We ran r2SCAN+D3(BJ) on monoclinic NbOClBr₂ (C2) and found that its electron effective mass m* is 3.81 m0.